Calculated properties

intermetallic TiPt (space group R-3m) by PBEsol+DMFT -> max. long-lived d moment (PM state) 0.244 μB, maximum instantaneous local moment of a d shell 1.618 μB, quasiparticle mass renormalization 1.189